First-principles data

At the rVV10 level, C20H20F6O4PS12 (space group P-1, #2) (at 1 gigapascals) (remark: without LO-TO splitting) shows a highest optical phonon frequency at Γ of 3095 cm^-1. According to DFT (LDA), In4Co (space group Im-3m, #229) has a ΔE_f of 0.0 eV atom⁻¹.